| Crystal | Symmetry | Theory | Computed band gap [eV] |
|---|---|---|---|
| HgCd5O6 | C2/m, no. 12 | PBEsol | 0.00 |
| CIN | R3m, no. 160 | LDA | 3.98 |